DFT results

At the r2SCAN+D4 level, a neutral Se vacancy (next to 2 Cd and 2 Mg) in MgCd2SeTe2 (Cm) (36-atom cell, from the pure elements) shows a formation energy of 3.7 eV.
According to DFT-PBEsol, Ba3RuO5 (Immm) has a volume of 16 Å³/atom.
According to r2SCAN+rVV10, the Ni-Cu-In compound Ni5Cu3In4 (P3m1, no. 156) has a density of states within about 0.4 eV of the Fermi level of 0.525 states/eV per atom.
According to vdW-DF3-opt2, a sheet of Pd3V2S8 has an ionization potential of 7.0 eV.
According to DFT-r2SCAN, Ba substituting for Nb in fergusonite YNbO4 (C2/c) (1 in 4) (remark: doubtful: it includes the strain energy of another functional's geometry) has a substitution energy of 8.6 eV.
According to r2SCAN+D3(BJ), Ca2NF (Fd-3m, no. 227) has a formation energy of -2.3 eV/atom.
At the DFT-HSE06 level, a (010) slab of cadmium tin selenide CdSn5Se6 (C2/m, no. 12) (12.5 Å thick film) shows a computed band gap of 1.2 eV.
At the DFT-HSE06 level, a Ni substitutional on Au (NiAu) in copper gold oxide CuAuO2 (I4_122, no. 98) (site fraction 1/8) shows a density of states within about 0.4 eV of the Fermi level of 0.342 states/eV per atom.
At the DFT-PBEsol level, SrGeF (R-3m, no. 166) shows an elastic Debye temperature of 330.4 K.
At the DFT (LDA) level, Sn substituting for Al (site 4 of 5) in Ca2AgAl7 (C222) (1 in 21) (remark: doubtful: it includes the strain energy of another functional's geometry) shows a substitution energy of 0.1 eV.
At the HSE12 level, anti-NiAs-type NbN shows a density of states within about 0.4 eV of the Fermi level of 0.202 states/eV per atom.
As measured, bulk CdAs2 (tetragonal, I4122) has a band gap of 1.0 eV. According to HISS, a (001) slab of cadmium arsenide CdAs2 (P4_12_12, no. 92) (20.6 Å thick film) has a computed band gap of 1.9 eV.